{"formula": "CH3F2NOS", "sg": "No. 2", "case": "biaxially strained by +2% in the (100) plane", "xc": "MACE-MPA-0+D3(BJ) (machine-learned potential)", "remark": "doubtful: it relaxed to a cell whose proportions differ from the given one's by over 8%", "energy relative to the unstrained cell [meV/atom]": 0.729, "mean in-plane stress, positive in tension [GPa]": 0.460}
{"formula": "Ga4NP2As", "sg": "Cm", "case": "+3% uniaxial strain along [001]", "xc": "GFN1-xTB (tight binding)", "energy relative to the unstrained cell [meV/atom]": 5.521, "uniaxial stress, positive in tension [GPa]": 2.912}
{"formula": "SrPbGeSe4", "sg": "Ama2", "case": "+2.4% shear strain between [100] and [010]", "xc": "PET-OMat-S (machine-learned potential)", "energy relative to the unstrained cell [meV/atom]": -0.325, "shear stress [GPa]": 0.061}
{"formula": "C14H18Au2Cl4N2", "sg": "No. 12", "case": "biaxially strained by +0.75% in the (001) plane", "xc": "r2SCAN+D3(BJ)", "energy relative to the unstrained cell [meV/atom]": 0.113, "mean in-plane stress, positive in tension [GPa]": 0.230}